Simulation summary

clean Ru(0001) surface, reaction Ru(acac)3 → Ru(acac)2* + acac* (Ru(acac)3 = tris(acetylacetonato)ruthenium) at a full inhibitor layer of bis(dimethylamino)dimethylsilane (bound by SiMe2(NMe2)2 → SiC6H17N2* + ½ H2; 1.9 per nm²), less one molecule per cell,, 1.57 nm² supercell
functional: optB88-vdW//r2SCAN+rVV10
remark: not checked against measurements
reaction energy from the separated reactants to the adsorbed products: -1.39 eV

amorphous HfO2 with 6.7 OH/nm², reaction O-H* + HfCl4 → O-HfCl3* + HCl at a full inhibitor layer of butanoic acid (bound by nPrCOOH + OH* → C4H7O2* + H2O; 5.0 per nm²), 1.19 nm² supercell, gas pressure 10 Pa
functional: transition-state theory on HSE06-D3(BJ)//r2SCAN+rVV10
remark: not checked against measurements; a lower path may exist; from a constrained structure, not a true saddle; one patch of a glass that a learned potential made; the final products' energy is unknown; with estimated vibrations
log10 of the site-normalised net rate (s⁻¹) at 150 °C, parallel reactions not considered: -33.6
log10 of the site-normalised net rate (s⁻¹) at 250 °C, parallel reactions not considered: -27.4
log10 of the site-normalised net rate (s⁻¹) at 350 °C, parallel reactions not considered: -23.2

hydroxylated monoclinic ZrO2(-111), with 4.5 bridging OH per nm², carrying the product of Ru(dmbd)(CO)3 → Ru(dmbd)(CO)2* + CO, reaction Ru(dmbd)(CO)2* + H2 → Ru(dmbd)(CO)2(H2) (which leaves the surface), 1.33 nm² supercell, gas pressure 10 Pa
functional: transition-state theory on ωB97M-V//r2SCAN+rVV10
remark: not checked against measurements
log10 of the site-normalised net rate (s⁻¹) at 150 °C, parallel reactions not considered: -2.6
log10 of the site-normalised net rate (s⁻¹) at 250 °C, parallel reactions not considered: -1.2
log10 of the site-normalised net rate (s⁻¹) at 350 °C, parallel reactions not considered: -0.3
log10 of the site-normalised net rate (s⁻¹) at 450 °C, parallel reactions not considered: 0.4

bare W(110), trimethylaluminium adsorbed on a full inhibitor layer of butanethiol (bound by BuSH → C4H9S* + ½ H2; 6.1 per nm²), less one molecule per cell,, 1.48 nm² cell
functional: transition-state theory on r2SCAN+rVV10
remark: not checked against measurements; the reference layer relaxed to a lower form; with estimated vibrations
Arrhenius E_a for molecular desorption at 250 °C: 0.32 eV
base-10 logarithm of the Arrhenius A factor for non-dissociative desorption in s⁻¹ at 250 °C: 15.9
lg(k_des/s⁻¹), molecular desorption, T = 150 °C: 12.0
lg(k_des/s⁻¹), molecular desorption, T = 250 °C: 12.8

bare TiN(100), MoO2Cl2 adsorbed on a full inhibitor layer of 1,3-diisopropylimidazol-2-ylidene (bound by IiPr → C9H15N2* + ½ H2; 1.7 per nm²), 1.78 nm² cell
functional: transition-state theory on optB88-vdW//r2SCAN+rVV10
remark: not checked against measurements; its electronic state is in doubt; with estimated vibrations
Arrhenius E_a for molecular desorption at 400 °C: 3.55 eV
lg(k_des/s⁻¹), molecular desorption, T = 250 °C: -15.1
lg(k_des/s⁻¹), molecular desorption, T = 400 °C: -7.5
lg(k_des/s⁻¹), molecular desorption, T = 550 °C: -2.6

clean Mo(110) surface, (tert-butylimido)tris(dimethylamido)tantalum adsorbed on a full inhibitor layer of butanethiol (bound by BuSH → C4H9S* + ½ H2; 5.9 per nm²), less one molecule per cell,, 1.54 nm² supercell
functional: r2SCAN+rVV10
remark: its electronic state is in doubt
minimum Ta(molecule)–H(inhibitor) distance: 3.43 Å
vertical distance of the precursor's Ta above the undisturbed layer's highest heavy atom: 3.6 Å
Q_Bader(adsorbate): 0.01 e

amorphous SiO2 with 4.1 OH/nm², reaction O-H* + MoCl5 → O-MoCl4* + HCl at a full inhibitor layer of (dimethylamino)dimethyl(3,3,3-trifluoropropyl)silane (bound by SiMe2(C2H4CF3)(NMe2) + H* → SiC5H10F3* + C2H7N; 2.1 per nm²), 1.45 nm² supercell, gas pressure 10 Pa
functional: transition-state theory on optB88-vdW//r2SCAN+rVV10
remark: not checked against measurements; an unconfirmed saddle; one patch of a glass that a learned potential made; the slab has a lower form; with estimated vibrations
E_a(from adsorbed state, 400 °C) in the Arrhenius rate law: 1.11 eV
decadic logarithm of the rate coefficient in s⁻¹ for reaction out of the adsorbed state at 400 °C: 3.9
lg(k_rev/s⁻¹), T = 400 °C: 11.1
log10 of the reaction probability per surface collision at 400 °C: -7.7

bare Cu(110), reaction Ru(tmm)(CO)3 → Ru(tmm)(CO)2* + CO* (Ru(tmm)(CO)3 = tricarbonyl(trimethylenemethane)ruthenium) at a full inhibitor layer of aniline (bound by aniline → C6H6N* + ½ H2; 3.7 per nm²), 1.08 nm² cell
functional: rev-vdW-DF2//r2SCAN+rVV10
remark: not checked against measurements; from a constrained structure, not a true saddle
ΔE_TS (vs. separated reactants): 0.90 eV
ΔE‡ (from the adsorbed state): 1.42 eV
change in transition-state energy due to the inhibitor (inhibited − uninhibited, most favorable site on each): 2.14 eV

amorphous Al2O3 with 7.2 OH per nm², reaction GaCl3 → GaCl2* + Cl* at a full inhibitor layer of aniline (bound by aniline + OH* → C6H6N* + H2O; 4.5 per nm²), less one molecule per cell,, 1.11 nm² cell
functional: optB88-vdW//r2SCAN+rVV10
remark: not checked against measurements; one patch of a glass that a learned potential made; the slab has a lower form
reaction energy from the separated reactants to the adsorbed products: -1.48 eV